Computed values

crystal; system; functional; remark; result
freestanding ZrO2 membrane with (100) faces and 6 cation layers, derived from the monoclinic P21/c polymorph; 2 O replaced by NH on each surface per 28 Å² cell; r2SCAN+rVV10; not checked against measurements; "avg. cation Bader charge, cation layer no. 1 from surface, avg. of both faces 2.52 e; avg. cation Bader charge, cation layer no. 2 from surface, avg. of both faces 2.62 e; avg. cation Bader charge, cation layer no. 3 from surface, avg. of both faces 2.67 e"
a free-standing (011) film of 4 cation layers cut from polar orthorhombic (Pca21) HfO2; polar axis c, 1×2 cell, with 1 × (O²⁻ added on the positive face and O²⁻ taken off on the negative face) per 74 Å² cell, faces named by its polarization as cut; r2SCAN+rVV10; "not checked against measurements; the film left that phase as it relaxed, and what it became depends on the search"; "average cation Bader charge in cation layer 1 (counted from the positive polar surface) 2.59 e; average cation Bader charge in cation layer 2 (counted from the positive polar surface) 2.61 e; average cation Bader charge in cation layer 3 (counted from the positive polar surface) 2.63 e; average cation Bader charge in cation layer 4 (counted from the positive polar surface) 2.58 e"
isolated slab with 8 metal-atom layers built from bulk ferroelectric Pca21 Hf0.5Zr0.5O2 in the (100) orientation; polar along c, alternating Hf/Zr cation planes, lateral lattice relaxed (areas as cut), bare surfaces named after the polarization direction as cut; r2SCAN+rVV10; "not checked against measurements; the film left that phase as it relaxed, and what it became depends on the search"; "average cation Bader charge in cation layer 1 (counted from the positive polar surface) 2.61 e; average cation Bader charge in cation layer 2 (counted from the positive polar surface) 2.65 e; average cation Bader charge in cation layer 3 (counted from the positive polar surface) 2.66 e; average cation Bader charge in cation layer 4 (counted from the positive polar surface) 2.66 e; average cation Bader charge in cation layer 5 (counted from the positive polar surface) 2.66 e; average cation Bader charge in cation layer 6 (counted from the positive polar surface) 2.66 e"
a free-standing (0001) film of 10 cation layers cut from wurtzite (P63mc) GaN; 2×2 cell, with 3 × (F⁻ added on the positive face and H⁺ added on the negative face) per 35 Å² cell; r2SCAN+rVV10; not checked against measurements; "average cation Bader charge in cation layer 1 (counted from the positive polar surface) 1.76 e; average cation Bader charge in cation layer 2 (counted from the positive polar surface) 1.62 e; average cation Bader charge in cation layer 3 (counted from the positive polar surface) 1.62 e; average cation Bader charge in cation layer 4 (counted from the positive polar surface) 1.62 e; average cation Bader charge in cation layer 5 (counted from the positive polar surface) 1.62 e; average cation Bader charge in cation layer 6 (counted from the positive polar surface) 1.62 e"